First-principles data

elementary step SiH2I2* → SiHI2* + H* on TaSi2(10-12) (Si termination) with CH3O pre-adsorbed at 7.9 per nm², lateral cell area: 1.53 nm² by optB88-vdW//rev-vdW-DF2 (remark: not checked against measurements; the surface itself rearranges; the layer rearranges into a lower form than its reference; an adsorbed state may be short-lived; it may split as it lands; the layer has a lower arrangement that the search missed; the search may have missed a lower arrangement of the layer; may include a further rebuilding of the surface) → reaction energy (each species adsorbed separately) 0.03 eV
m-HfO2, pair made of magnesium incorporated on the hafnium sublattice and the copper interstitial (Mg_Hf–Cu_i), charge +2, spin 1/2, about C1 symmetry, nucleus: Cu with 4 O at 1.81 to 1.84 Å, 1 Mg at 2.49 Å and 1 Hf at 2.65 Å, part of the defect, 3.57 Å from the atom with the most spin by hybrid DFT (HSE06) → net spin on the atom (in its Voronoi cell) -0.002 electrons, net d spin on the atom (in its PAW sphere) -0.001 electrons
amorphous In-Ga-Zn oxide (In:Ga:Zn = 3:1:1), O atom (bonded to 2 In and 2 Zn; 3.37 Å from the defect) at interstitial H (charge +1; as a hydroxyl; nearest metals Ga at 2.4 Å, Zn at 2.4 Å, Zn at 2.7 Å, In at 3.0 Å and In at 3.2 Å) by HSE06 on r2SCAN geometries (remark: such values missed their lab check; a learned potential made the glass) → quadrupole coupling C_Q of ¹⁷O 1.55 MHz
homogeneous gas-phase protolytic reaction between WO(OH)2F2 and H2O producing WO(OH)3F and HF by transition-state theory with Eckart tunneling on ωB97M-V//ωB97X-D3(BJ) (remark: this method missed its lab check on rates) → log10 of the rate constant in cm³ molecule⁻¹ s⁻¹ (100 °C, high-pressure limit) -14.9, log10 of the rate constant in cm³ molecule⁻¹ s⁻¹ (200 °C, high-pressure limit) -14.8, log10 of the rate constant in cm³ molecule⁻¹ s⁻¹ (300 °C, high-pressure limit) -14.7, log10 of the rate constant in cm³ molecule⁻¹ s⁻¹ (400 °C, high-pressure limit) -14.6